Computed values

Ag2GaBS4 (I-4) was studied in PBEsol, where its bulk modulus equals 86 GPa.